Calculated properties

With r²SCAN, we obtain for Sr4RhPt(001) surface (space group C2/c) (8.3 Å thick layer) a work function of 2.68 eV.
With HISS, we obtain for a thin (100)-oriented layer of Pd5Au7 (thickness ≈ 13 Å, indexed as {10-12} in the underlying hexagonal cell, Ag substituted for the outermost Au) a work function of 4.90 eV.
Calculations on the (110) surface of Fe4Pt3Ni (space group P4/mmm) (3.8 Å film) with r²SCAN yield a work function of 4.85 eV.
Calculations on the (100) surface of Ti3GaAl2 (space group C2/m) (16.9 Å film) with r²SCAN yield a work function of 3.99 eV.
Calculations on Sc2IrAg(110) surface (space group Fm-3m) (9.3 Å thick layer) with HSE06 yield a work function of 3.74 eV.
Calculations on ZrCo2Ni4(101) surface (space group I4/mmm) (7.3 Å thick layer) with HSE06 (remark: doubtful) yield a work function of 4.60 eV.
With r²SCAN+rVV10+SOC, we obtain for Hf6CN5(010) surface (space group Cmmm) (13.6 Å thick layer) a work function of 2.22 eV.
With r²SCAN, we obtain for NiAu2CuSn2(001) surface (space group Immm) (12.7 Å thick layer) a work function of 4.63 eV.
With PBEsol, we obtain for TaSn(001) surface (space group P2_13) (13.5 Å thick layer) a work function of 4.21 eV.
Calculations on TaNb2C2(11-20) surface (space group R-3m) (4.7 Å thick layer) with r²SCAN yield a work function of 3.52 eV.
With r²SCAN, we obtain for the (11-20) surface of VSnO2 (space group R-3m) (4.6 Å film) a work function of 3.88 eV.
Calculations on YbAuIn(10-10) surface (space group P-62m) (6.7 Å thick layer) with HSE06 yield a work function of 2.97 eV.
Calculations on Mg3Y4Ru2(110) surface (space group P2/m) (6.8 Å thick layer) with HSE06 yield a work function of 2.90 eV.
With PBEsol, we obtain for the (100) surface of Ta2AuAl (space group I4/mmm) (3.9 Å film) a work function of 4.23 eV.
Calculations on the (001) surface of HfNbSn (space group I4/mmm) (22.7 Å film) with PBEsol yield a work function of 3.85 eV.
With r²SCAN, we obtain for HfTi2Al4(101) surface (space group I4/mmm) (16.6 Å thick layer) a work function of 4.48 eV.
With r²SCAN+D3(BJ), we obtain for MgZr3N4(100) surface (space group I4/mmm) (11.3 Å thick layer) a work function of 2.06 eV.
With PBEsol, we obtain for a thin (010)-oriented layer of Ga2PSb (t_film ≈ 7 Å, surface ∥ parent {11-20}_hex) a work function of 4.58 eV.
With rev-vdW-DF2, we obtain for the (100) surface of Ba2Sr3Pd (space group Immm) (8.8 Å film) a work function of 2.49 eV.
With r²SCAN, we obtain for a (110) film of Cu4Al (about 12 Å thick ({210} on the underlying cubic axes), with Ni for the outermost Cu) a work function of 4.42 eV.
With r²SCAN, we obtain for Sc2VC2(010) surface (space group C2/c) (19.3 Å thick layer) a work function of 2.97 eV.
With HSE06, we obtain for Nb2W6Mo3(110) surface (space group C2/m) (13.2 Å thick layer) a work function of 4.38 eV.
With HSE06, we obtain for La2PdAl6(10-10) surface (space group P-3m1) (5.2 Å thick layer) (remark: doubtful) a work function of 2.59 eV.
With PBEsol, we obtain for CaIn3Bi2(001) surface (space group C2/c) (13.2 Å thick layer) a work function of 3.98 eV.